SG4 run on AlCuRhSc(110) slab [F-43m], 13.1 Å film finished: work function Φ = 3.9 eV
DFT (r2SCAN) run on YKFr2Br6(110) slab [Fm-3m], 12.4 Å film finished: electron affinity χ = 2.1 eV
DFT (PBEsol) run on Ta3Li2N5(001) slab [C2/m], 9.6 Å film finished: work function Φ = 3.2 eV
DFT (r2SCAN) run on PdBaO3(11-20) slab [P6_3mc], 5.7 Å film finished: surface energy = 0.8 J/m2
rev-vdW-DF2 run on Ge2Sb4SeTe7 [Pm], neutral Te vacancy (VTe) (site 6 of 7), 28-atom cell, from the pure elements (remark: doubtful: it includes the strain energy of another functional's geometry) finished: E_form = 1.7 eV
ωB97X run on Mg2SnSiN4 [P21], neutral N vacancy (site 1 of 4), 32-atom cell finished: calculated E_gap (HOMO-LUMO) = 5.129 eV, M_tot per cell = 1 μB, largest atomic spin magnetic moment = 0.196 μB
DFT (PBEsol) run on Co2EuP2(100) slab [I4/mmm], 7.6 Å film finished: electronic density of states near the Fermi level (within about 0.2 eV) = 1.209 states/eV per atom, spin polarization near the Fermi level = 56.37 %, largest atomic spin magnetic moment = 6.697 μB
GAM run on Ga4InNAs4 [Cm], neutral Ga vacancy (VGa) (site 3 of 4), 30-atom cell (remark: doubtful: the moment doesn't fit the electron count, so bands are partly filled on this k-mesh) finished: M_tot per cell = 0.503 μB, largest atomic spin magnetic moment = 0.052 μB